Within r²SCAN, Cu$_{2}$CdSiS$_{4}$ [#31] is found to have a total magnetic moment per atom of 0.0 μB per atom.

Within r²SCAN+rVV10, the (101) facet of NaTlS$_{3}$ [#36] is found to have a surface energy γ of 0.3 J/m^2.

Within r²SCAN, CaZnSi [#194] is found to have a calculated band gap E$_{g}$ of 0.0 eV.

The (001) facet of Zr$_{2}$Al$_{3}$ [#43] was studied in r²SCAN, where its surface energy γ equals 2.1 J/m^2.